Computed values

Q: What does r2SCAN give for a freestanding 3.01 nm (110) film of CoSi2 (space group Fm-3m) (16-layer slab at 300 K, current in the [1-10] direction) (remark: not checked against measurements)?
A: The ballistic conductance normalised to width is 27.2 G₀/nm, the area-normalized ballistic conductance is 0.702 ×10¹⁵ S/m², the ballistic conductance per area normalized to the bulk value is 0.879 and the bulk-normalized conductivity (CRTA, same τ as bulk) is 0.754.

Task: estimate the PBEsol on rescaled r2SCAN geometries result for a freestanding 0.64 nm (0001) film of Ru (space group P6_3/mmc) (3 atomic layers thick, top surface covered by an ordered nitrogen overlayer at 7.9 atoms nm⁻², T = 300 K, current ∥ [11-20]) (remark: not checked against measurements).
Answer: ballistic conductance normalised to width 11.5 G₀/nm, area-normalized ballistic conductance 1.40 ×10¹⁵ S/m², ballistic conductance per area normalized to the bulk value 0.953, bulk-normalized conductivity (CRTA, same τ as bulk) 0.547 and ballistic conductance relative to the clean film along the same crystal direction 0.846

Q: What does r2SCAN give for a free-standing 1.82 nm thick (100) film of Ta (space group Im-3m) (11 atomic layers, 300 K, current along [001]) (remark: not checked against measurements)?
A: The ballistic conductance per unit width for a Fermi level shift of -0.2 eV is 34.1 G₀/nm, the ballistic conductance per unit width for a Fermi level shift of -0.1 eV is 32.6 G₀/nm, the ballistic conductance per unit width for a Fermi level shift of +0.1 eV is 24.7 G₀/nm and the ballistic conductance per unit width for a Fermi level shift of +0.2 eV is 22.5 G₀/nm.

Q: What does PBEsol + non-self-consistent spin-orbit coupling on rescaled r2SCAN geometries give for a freestanding 4.05 nm (111) film of Au (space group Fm-3m) (17-layer slab at 300 K, current in the [10-1] direction) (remark: not checked against measurements)?
A: The ballistic conductance normalised to width is 47.0 G₀/nm, the area-normalized ballistic conductance is 0.908 ×10¹⁵ S/m², the ballistic conductance per area normalized to the bulk value is 0.991 and the bulk-normalized conductivity (CRTA, same τ as bulk) is 0.939.

Task: estimate the r2SCAN result for a freestanding 0.79 nm (101) film of Al3Ti (space group I4/mmm) (D022 structure, 9 atomic layers, both faces Al-terminated and cut 0.87 Å above the next Al layer, 300 K, current along [1-1-1]) (remark: not checked against measurements).
Answer: ballistic conductance per unit width for a Fermi level shift of -0.2 eV 5.11 G₀/nm, ballistic conductance per unit width for a Fermi level shift of -0.1 eV 4.47 G₀/nm, ballistic conductance per unit width for a Fermi level shift of +0.1 eV 3.72 G₀/nm and ballistic conductance per unit width for a Fermi level shift of +0.2 eV 2.73 G₀/nm

Q: What does RPBE on rescaled r2SCAN geometries give for a freestanding 1.9 nm (10-10) film of Os (space group P6_3/mmc) (16 atomic layers, both surfaces Os-terminated and cleaved 0.79 Å above the next layer, T = 300 K, transport along [1-210]) (remark: not checked against measurements; functionals differ widely on its moments)?
A: The ballistic conductance normalised to width is 27.9 G₀/nm, the area-normalized ballistic conductance is 1.13 ×10¹⁵ S/m², the ballistic conductance per area normalized to the bulk value is 0.966, the bulk-normalized conductivity (CRTA, same τ as bulk) is 0.780 and the majority-spin fraction of the ballistic conductance is 51 %.

Task: estimate the RPBE on rescaled r2SCAN geometries result for a freestanding 1.9 nm (110) film of AlRu (space group Pm-3m) (9 atomic layers thick, top surface covered by an ordered nitrogen overlayer at 7.9 atoms nm⁻², T = 300 K, current ∥ [1-10]) (remark: not checked against measurements).
Answer: ballistic conductance per unit width for a Fermi level shift of -0.2 eV 19.6 G₀/nm, ballistic conductance per unit width for a Fermi level shift of -0.1 eV 19.1 G₀/nm, ballistic conductance per unit width for a Fermi level shift of +0.1 eV 15.1 G₀/nm and ballistic conductance per unit width for a Fermi level shift of +0.2 eV 12.9 G₀/nm

Task: estimate the RPBE on rescaled r2SCAN geometries result for a freestanding 1.11 nm (0001) film of MoP (space group P-6m2) (conduction along [1-100] at 300 K, 7 layers of atoms, each face ending in molybdenum) (remark: not checked against measurements).
Answer: ballistic conductance normalised to width 9.44 G₀/nm, area-normalized ballistic conductance 0.653 ×10¹⁵ S/m², ballistic conductance per area normalized to the bulk value 1.09 and bulk-normalized conductivity (CRTA, same τ as bulk) 0.555

Task: estimate the PBEsol on rescaled r2SCAN geometries result for a freestanding 1.83 nm (111) film of W (space group Im-3m) (20-layer slab at 300 K, current in the [10-1] direction) (remark: not checked against measurements).
Answer: ballistic conductance normalised to width 9.73 G₀/nm, area-normalized ballistic conductance 0.414 ×10¹⁵ S/m², ballistic conductance per area normalized to the bulk value 0.456 and bulk-normalized conductivity (CRTA, same τ as bulk) 0.223

Q: What does PBEsol on rescaled r2SCAN geometries give for a freestanding 0.62 nm (111) film of NiSi2 (space group Fm-3m) (6 atomic planes, both sides ending in Si 0.78 Å above the adjacent Ni plane as cut, ordered O overlayer adsorbed on the upper side at 8 atoms nm⁻², current in the [10-1] direction at 300 K) (remark: not checked against measurements)?
A: The ballistic conductance per unit width for a Fermi level shift of -0.2 eV is 2.97 G₀/nm, the ballistic conductance per unit width for a Fermi level shift of -0.1 eV is 3.08 G₀/nm, the ballistic conductance per unit width for a Fermi level shift of +0.1 eV is 4.04 G₀/nm and the ballistic conductance per unit width for a Fermi level shift of +0.2 eV is 5.89 G₀/nm.

Q: What does RPBE on rescaled r2SCAN geometries give for a free-standing 1.11 nm thick (111) film of Ir (space group Fm-3m) (5 atomic layers, with 7.8 H atoms/nm² adsorbed in an ordered layer on the top face, 300 K, current along [1-21]) (remark: not checked against measurements)?
A: The ballistic conductance per unit width for a Fermi level shift of -0.2 eV is 21.9 G₀/nm, the ballistic conductance per unit width for a Fermi level shift of -0.1 eV is 22.5 G₀/nm, the ballistic conductance per unit width for a Fermi level shift of +0.1 eV is 20.0 G₀/nm and the ballistic conductance per unit width for a Fermi level shift of +0.2 eV is 20.7 G₀/nm.

Q: What does r2SCAN give for a freestanding 1.84 nm (110) film of Al2Cu (space group I4/mcm) (atomic layers: 17, termination: Al on both faces, as-cut spacing to next Al layer: 1.35 Å, adsorbate: ordered F on top face, coverage: 4.9 atoms/nm², temperature: 300 K, transport direction: [001]) (remark: not checked against measurements)?
A: The ballistic conductance normalised to width is 14.2 G₀/nm, the area-normalized ballistic conductance is 0.597 ×10¹⁵ S/m², the ballistic conductance per area normalized to the bulk value is 0.536, the bulk-normalized conductivity (CRTA, same τ as bulk) is 0.360 and the ballistic conductance relative to the clean film along the same crystal direction is 0.727.

Task: estimate the r2SCAN result for a freestanding 0.78 nm (001) film of MoSi2 (space group I4/mmm) (6 atomic planes, both sides ending in Si 1.29 Å above the adjacent Mo plane as cut, ordered H overlayer adsorbed on the upper side at 9.7 atoms nm⁻², current in the [110] direction at 300 K) (remark: not checked against measurements).
Answer: ballistic conductance normalised to width 5.77 G₀/nm, area-normalized ballistic conductance 0.572 ×10¹⁵ S/m², ballistic conductance per area normalized to the bulk value 5.08 and bulk-normalized conductivity (CRTA, same τ as bulk) 3.29

Task: estimate the r2SCAN result for a free-standing 0.63 nm thick (100) film of Mo (space group Im-3m) (4 atomic layers, with 10.1 H atoms/nm² adsorbed in an ordered layer on the top face, 300 K, current along [001]) (remark: not checked against measurements).
Answer: ballistic conductance normalised to width 8.82 G₀/nm, area-normalized ballistic conductance 1.08 ×10¹⁵ S/m², ballistic conductance per area normalized to the bulk value 0.880 and bulk-normalized conductivity (CRTA, same τ as bulk) 0.531

Task: estimate the RPBE on rescaled r2SCAN geometries result for a free-standing 0.62 nm thick (111) film of Cu (space group Fm-3m) (3 atomic layers, with 9 F atoms/nm² adsorbed in an ordered layer on the top face, 300 K, current along [1-21]) (remark: not checked against measurements).
Answer: ballistic conductance normalised to width 7.53 G₀/nm, area-normalized ballistic conductance 0.917 ×10¹⁵ S/m², ballistic conductance per area normalized to the bulk value 0.855, bulk-normalized conductivity (CRTA, same τ as bulk) 0.660 and ballistic conductance relative to the clean film along the same crystal direction 0.821

Q: What does RPBE on rescaled r2SCAN geometries give for a freestanding 0.64 nm (100) film of NTi (space group Fm-3m) (3-layer slab at 300 K, current in the [011] direction) (remark: not checked against measurements)?
A: The ballistic conductance per unit width for a Fermi level shift of -0.2 eV is 8.96 G₀/nm, the ballistic conductance per unit width for a Fermi level shift of -0.1 eV is 9.42 G₀/nm, the ballistic conductance per unit width for a Fermi level shift of +0.1 eV is 9.92 G₀/nm and the ballistic conductance per unit width for a Fermi level shift of +0.2 eV is 10.2 G₀/nm.

Q: What does PBEsol on rescaled r2SCAN geometries give for a freestanding 0.69 nm (110) film of AlPt (space group P2_13) (12 atomic layers, Al termination top and bottom, bulk-truncated d_12 = 0.65 Å to the mixed Al/Pt layer, 300 K, I ∥ [1-10]) (remark: not checked against measurements)?
A: The ballistic conductance per unit width for a Fermi level shift of -0.2 eV is 5.02 G₀/nm, the ballistic conductance per unit width for a Fermi level shift of -0.1 eV is 4.41 G₀/nm, the ballistic conductance per unit width for a Fermi level shift of +0.1 eV is 4.82 G₀/nm and the ballistic conductance per unit width for a Fermi level shift of +0.2 eV is 4.51 G₀/nm.

Q: What does PBEsol + non-self-consistent spin-orbit coupling on rescaled r2SCAN geometries give for a freestanding 1.18 nm (001) film of AsNb (space group I4_1md) (8 atomic planes, different top and bottom terminations (top: Nb), ordered array of 8.3 F adatoms per nm² on the upper surface, at 300 K, current flow in the better-conducting in-plane ⟨100⟩ direction) (remark: not checked against measurements)?
A: The ballistic conductance normalised to width is 7.96 G₀/nm, the area-normalized ballistic conductance is 0.528 ×10¹⁵ S/m², the ballistic conductance per area normalized to the bulk value is 11.4 and the bulk-normalized conductivity (CRTA, same τ as bulk) is 9.87.

Q: What does RPBE on rescaled r2SCAN geometries give for a free-standing 1.1 nm thick (100) film of CoSi (space group P213) (20 atomic layers, both faces Co/Si-terminated and cut 1.32 Å above the next Co/Si layer, 300 K, current along the less conductive in-plane <100> axis) (remark: not checked against measurements; functionals differ widely on its moments)?
A: The ballistic conductance normalised to width is 3.65 G₀/nm, the area-normalized ballistic conductance is 0.254 ×10¹⁵ S/m², the ballistic conductance per area normalized to the bulk value is 3.37, the bulk-normalized conductivity (CRTA, same τ as bulk) is 2.34 and the majority-spin fraction of the ballistic conductance is 52 %.

Task: estimate the PBEsol + non-self-consistent spin-orbit coupling on rescaled r2SCAN geometries result for a freestanding 0.43 nm (100) film of AlMo3 (space group Pm-3n) (thickness: 3 atomic layers, termination: Al/Mo on each face, T = 300 K, J ∥ more conductive in-plane <100> axis) (remark: not checked against measurements; functionals differ widely on its moments).
Answer: ballistic conductance per unit width for a Fermi level shift of -0.2 eV 5.68 G₀/nm, ballistic conductance per unit width for a Fermi level shift of -0.1 eV 4.58 G₀/nm, ballistic conductance per unit width for a Fermi level shift of +0.1 eV 4.91 G₀/nm and ballistic conductance per unit width for a Fermi level shift of +0.2 eV 4.01 G₀/nm

Task: estimate the PBEsol + non-self-consistent spin-orbit coupling on rescaled r2SCAN geometries result for a freestanding 0.74 nm (100) film of AlRh (space group Pm-3m) (conduction along [010] at 300 K, 5 layers of atoms, each face ending in aluminum) (remark: not checked against measurements; functionals differ widely on its moments; run without spin, though it may be magnetic).
Answer: ballistic conductance normalised to width 8.26 G₀/nm, area-normalized ballistic conductance 0.862 ×10¹⁵ S/m², ballistic conductance per area normalized to the bulk value 1.80 and bulk-normalized conductivity (CRTA, same τ as bulk) 0.917

Q: What does PBEsol give for a freestanding 1.78 nm (0001) film of Co (space group P6_3/mmc) (9-layer slab at 300 K, current in the [1-100] direction) (remark: not checked against measurements)?
A: The ballistic conductance per unit width for a Fermi level shift of -0.2 eV is 25.9 G₀/nm, the ballistic conductance per unit width for a Fermi level shift of -0.1 eV is 25.8 G₀/nm, the ballistic conductance per unit width for a Fermi level shift of +0.1 eV is 27.0 G₀/nm and the ballistic conductance per unit width for a Fermi level shift of +0.2 eV is 27.8 G₀/nm.

Task: estimate the r2SCAN result for a freestanding 0.72 nm (110) film of Al3Sc (space group Pm-3m) (thickness 5 atomic layers, two Al-terminated surfaces, plus an ordered top-side H adlayer, areal density 4.2 at./nm², T = 300 K, I ∥ [1-10]) (remark: not checked against measurements).
Answer: ballistic conductance per unit width for a Fermi level shift of -0.2 eV 6.01 G₀/nm, ballistic conductance per unit width for a Fermi level shift of -0.1 eV 5.76 G₀/nm, ballistic conductance per unit width for a Fermi level shift of +0.1 eV 5.23 G₀/nm and ballistic conductance per unit width for a Fermi level shift of +0.2 eV 4.95 G₀/nm

Q: What does PBEsol on rescaled r2SCAN geometries give for a free-standing 0.6 nm thick (001) film of PtSi (space group Pnma) (8 atomic layers, both faces Si-terminated and cut 0.66 Å above the next Pt layer, 300 K, current along [100]) (remark: not checked against measurements)?
A: The ballistic conductance normalised to width is 3.53 G₀/nm, the area-normalized ballistic conductance is 0.461 ×10¹⁵ S/m², the ballistic conductance per area normalized to the bulk value is 1.02 and the bulk-normalized conductivity (CRTA, same τ as bulk) is 0.529.